DFT results

Formula; Symmetry; System; Method; Remark; Surface energy σ [J/m2]
(11-20) Co3PdNi2 surface; #187; film 5.1 angstroms in thickness; GGA-PBEsol; -; 2.5
(0001) AcAt3 surface; #176; film 12.3 angstroms in thickness; HSE; -; 0.2
(010) SrAgBiSe3 surface; #11; film 6.3 angstroms in thickness; r2SCAN+D3(BJ); -; 0.8
(101) Ba3Ti2O6 surface; #139; film 11.7 angstroms in thickness; optPBE-vdW; doubtful: it includes the strain energy of another functional's geometry; 0.9
(10-10) Ti3Ir2Ge3 surface; #189; film 6.1 angstroms in thickness; DFT-LDA; doubtful: it includes the strain energy of another functional's geometry; 2.3
(110) PbHfO3 surface; #12; film 14.9 angstroms in thickness; rev-vdW-DF2; doubtful: it includes the strain energy of another functional's geometry; 0.8
In3AlN3P; P3m1; (11-20) surface, 7.1 Å film; vdW-DF2; doubtful: it includes the strain energy of another functional's geometry; 0.5
(11-20) hexagonal VSi2 surface; -; film 7.5 angstroms in thickness; PET-MAD-S 1.6 (machine-learned potential); -; 2.4
(001) Ba3Ag2Sn2 surface; #12; film 7.8 angstroms in thickness; r2SCAN+SOC; doubtful: it includes the strain energy of another functional's geometry; 0.6
(100) In2Ga3As4Sb surface; #119; film 8.4 angstroms in thickness; PET-MAD-S 1.6+D3(BJ) (machine-learned potential); -; 0.7
KTlCu2Cl4; I222; (010) surface, 7.4 Å film; r²SCAN; doubtful: the cells may differ in a second way, such as a distortion that only some of them made, so their differences needn't come from the stated change; 0.2
(001) RbAgS3 surface; #15; film 10.5 angstroms in thickness; HSE; -; 0.1
Fe2Pt3; Fdd2; (010) surface, 12.9 Å film; BLYP; doubtful: it includes the strain energy of another functional's geometry; 1.4
Fe2PtAu; P4/mmm; (110) surface, 5.7 Å film; DFT-LDA; doubtful: it includes the strain energy of another functional's geometry; 2.6
(110) WRuGe2 surface; #225; film 6.5 angstroms in thickness; PET-MAD-S 1.6 (machine-learned potential); -; 1.3
(11-20) Au3In3BiSb2 surface; #156; film 9.3 angstroms in thickness; GGA-PBEsol; -; 0.5